When rutile SnO2 (P4_2/mnm, tetragonal) is calculated with CHGNet 0.3.0+D3(BJ) (machine-learned potential), the minimum optical phonon frequency ω_min at the Γ point (imaginary modes negative) is 83.00 1/cm.

We ran r2SCAN on Te-I ([1-100] axis strained uniaxially by +2.4%) and found that its minimum optical phonon frequency ω_min at the Γ point (imaginary modes negative) is 81.04 1/cm.

We ran PET-MAD-S 1.6 (machine-learned potential) on a sheet of TlGaS2 (+1% biaxial strain in its plane) and found that its minimum optical phonon frequency ω_min at the Γ point (imaginary modes negative) is 46.90 1/cm.

We ran SevenNet-0 (machine-learned potential) on LaLuCu2O4 (C2/m, monoclinic) and found that its minimum optical phonon frequency ω_min at the Γ point (imaginary modes negative) is 66.78 1/cm.

When L12 Pd3Sn ([111] axis strained uniaxially by +0.5%) is calculated with PBE, the minimum optical phonon frequency ω_min at the Γ point (imaginary modes negative) is 100.1 1/cm.

We ran r2SCAN on a two-dimensional (2D) nanosheet of TaTeSe and found that its minimum optical phonon frequency ω_min at the Γ point (imaginary modes negative) is -100.8 1/cm.

We ran PET-OMAD-S (machine-learned potential) on hexagonal close-packed Tl (+1% (0001) biaxial strain, out-of-plane dimension fixed) and found that its minimum optical phonon frequency ω_min at the Γ point (imaginary modes negative) is 25.56 1/cm.

We ran LDA on Mg2CdZnO4 (P4/mmm) (+3% biaxial strain in the (001) plane) and found that its minimum optical phonon frequency ω_min at the Γ point (imaginary modes negative) is -33.00 1/cm.